DFT results

Calculations on CuB2O4 [I-42d] with r2SCAN yield a modulus of rigidity of 114 GPa and an E-modulus of 284 GPa.
Calculations on Hf2Ta6B6C5 [P-6m2] with r2SCAN yield a modulus of rigidity of 213 GPa and an E-modulus of 517 GPa.
Calculations on Li2BeGeS4 [I-4] with r2SCAN yield a modulus of rigidity of 27 GPa and an E-modulus of 69 GPa.
With r2SCAN+rVV10, we obtain for CoGeSe [P21/c] a modulus of rigidity of 90 GPa and an E-modulus of 220 GPa.
With r2SCAN, we obtain for Pd7Te3 [C2/m] a modulus of rigidity of 24 GPa and an E-modulus of 66 GPa.
Calculations on Sc8Zr4Co2Ru3Al [Immm] with r2SCAN yield a modulus of rigidity of 42 GPa and an E-modulus of 109 GPa.
With r2SCAN+rVV10, we obtain for ordered Ga0.5Al0.5S [C2/c] a modulus of rigidity of 8 GPa and an E-modulus of 21 GPa.
Calculations on GaAl2As3 [Cc] with r2SCAN yield a modulus of rigidity of 46 GPa and an E-modulus of 114 GPa.
With r2SCAN, we obtain for CaCuF4 [I4/mcm] a modulus of rigidity of 39 GPa and an E-modulus of 101 GPa.
With r2SCAN+rVV10, we obtain for Ac3SbAsN [Pnma] a modulus of rigidity of 27 GPa and an E-modulus of 67 GPa.
With r2SCAN+rVV10, we obtain for ZrSn2S6 [P-31m] a modulus of rigidity of 19 GPa and an E-modulus of 48 GPa.
Calculations on TlW2O6 [Cmmm] with r2SCAN yield a modulus of rigidity of 42 GPa and an E-modulus of 111 GPa.
With r2SCAN, we obtain for Ta4Tc [I4/m] a modulus of rigidity of 85 GPa and an E-modulus of 227 GPa.
Calculations on Ir2Zn [P-3m1] with r2SCAN+rVV10 yield a modulus of rigidity of 117 GPa and an E-modulus of 307 GPa.
With r2SCAN, we obtain for Ti3Ru6AlSi2 [Immm] a modulus of rigidity of 128 GPa and an E-modulus of 328 GPa.
Calculations on ordered Ge0.4375Si0.5625 [P1] with r2SCAN yield a modulus of rigidity of 64 GPa and an E-modulus of 153 GPa.